Task: estimate the r2SCAN+rVV10 result for a Br atom (in a molecule with no bond to the surface; bonded to 3 F) of intact adsorbed BrF3 on α-cristobalite SiO2(101) with 4.9 single silanols per nm² (coverage 0.61 per nm²).
Answer: Br-F bond length (min) 1.76 Å, largest bond length d(Br–F) 1.95 Å and vertical offset Δz from the highest non-H atom of the pre-adsorption surface 1.2 Å